{"compound": "GaSb", "system": "Sb vacancy, +3 charge state, excluding phonon scattering by free carriers", "method": "PBEsol (partly with r2SCAN force constants) + T-matrix and Boltzmann transport", "remark": "the same calculation in r2SCAN missed its lab check on dopants that give free carriers; the defect's scattering is probably a little low; the host's gap nearly or wholly closes in this functional; a lower structure may have been missed; this charge state may not be the stable one", "lattice contribution to the thermal conductivity at 300 K with 1 × 10¹⁷ defects per cm³ [W m-1 K-1]": 29.7, "κL at 300 K with 1 × 10¹⁸ defects/cm³ [W m-1 K-1]": 27.5, "lattice thermal conductivity κl (300 K, 1e19 defects/cm³) [W m-1 K-1]": 19.0, "phonon thermal conductivity at 300 K and a defect density of 1 × 10²⁰ cm⁻³ [W m-1 K-1]": 8.31, "phononic thermal conductivity at 300 K with 1 × 10²¹ defects per cubic centimetre [W m-1 K-1]": 2.61}
{"compound": "4H-SiC", "system": "Clᵢ, 4H host, orientation-averaged, 1×10²⁰ defects per cm³ in charge state +1, scattering by free electrons and holes omitted", "method": "PBEsol (partly with r2SCAN force constants) + T-matrix and Boltzmann transport", "remark": "the same calculation in r2SCAN missed its lab check on dopants that give free carriers; the defect's scattering is probably a little low", "κL (300 K, massless defect, IFC perturbation only) [W m-1 K-1]": 293}
{"compound": "β-Ga₂O₃", "space_group": "C2/m", "system": "Feᵢ, orientation-averaged, defect charge +3, spin moment 5 μB, concentration 1·10²⁰ cm⁻³, neglecting scattering by free electrons and holes", "method": "PBEsol (partly with r2SCAN force constants) + T-matrix and Boltzmann transport", "remark": "the same calculation in r2SCAN missed its lab check on dopants that give free carriers; the defect's scattering is probably a little low; leaves out scattering by the defect's spin or reorientation; rough, as a distortion around the defect is nearly unstable", "κL (300 K, massless defect, IFC perturbation only) [W m-1 K-1]": 11.0}
{"compound": "GaAs", "system": "Ti_Ga, q = -1, S = 2/2, without phonon–carrier scattering, n_def = 1×10²⁰ cm⁻³", "method": "HSE06 (partly with r2SCAN force constants) + T-matrix and Boltzmann transport", "remark": "the same calculation in r2SCAN missed its lab check on dopants that give free carriers; the defect's scattering is probably a little low; leaves out scattering by the defect's spin or reorientation; from a small supercell, whose images affect the defect strongly", "kL (T = 300 K, boundary scattering length 20 nm) [W m-1 K-1]": 6.31, "kL (T = 300 K, boundary scattering length 100 nm) [W m-1 K-1]": 12.8, "kL (T = 300 K, boundary scattering length 1000 nm) [W m-1 K-1]": 22.1}
{"compound": "InP", "system": "Ba_In, q = -1, n_def = 1 × 10²⁰ cm⁻³, no scattering by free carriers", "method": "r2SCAN + T-matrix and Boltzmann transport", "remark": "this method missed its lab check on dopants that give free carriers; rough, as an atom is too loosely held to be harmonic; its structure depends on the supercell's size", "κ_lat at 300 K with the defects modeled as pure mass disorder [W m-1 K-1]": 55.0}
{"compound": "AlN", "system": "Ptᵢ, direction-averaged value for charge-neutral defects", "method": "PBEsol (partly with r2SCAN force constants) + T-matrix and Boltzmann transport", "remark": "the same calculation in r2SCAN missed its lab check; rough, as it's largely extrapolated to long waves", "phononic thermal conductivity at 300 K with 1 × 10²¹ defects per cubic centimetre [W m-1 K-1]": 15.3}
{"compound": "ZnInGaO₄", "space_group": "R3m", "system": "Pb_In, modeled as ordered, 1 x 10^20 defects per cm^3 of charge +1, ignoring phonon scattering by free carriers, mean over all directions", "method": "HSE06 (partly with r2SCAN force constants) + T-matrix and Boltzmann transport", "remark": "the same calculation in r2SCAN missed its lab check on dopants that give free carriers; the real, disordered material conducts heat much less well", "κ_lat at 300 K with the defects modeled as pure mass disorder [W m-1 K-1]": 21.6}
{"compound": "β-Si₃N₄", "space_group": "P6₃/m", "system": "Pb_Si, uncharged defects at 1E20/cm3, mean over crystal directions", "method": "HSE06 (partly with r2SCAN force constants) + T-matrix and Boltzmann transport", "remark": "the same calculation in r2SCAN missed its lab check; this method makes the pure crystal's conductivity far too high", "κ_lat at 300 K with the defects modeled as pure mass disorder [W m-1 K-1]": 65.1, "lattice thermal conductivity κL at 300 K including only the force-constant perturbation of the defect [W m-1 K-1]": 101}